{"compound": "SiH3SiH2 on Mo(321)", "method": "rev-vdW-DF2", "remark": "an adsorbate has partly split; some starts fell apart, so it may be short-lived", "nearest-neighbour Si_ads–Mo_surf distance [Å]": 2.54, "nearest-neighbour H_ads–Mo_surf distance [Å]": 1.86, "longest intra-adsorbate Si-H bond length [Å]": 1.75, "d(Si–Si) in the adsorbate [Å]": 2.77}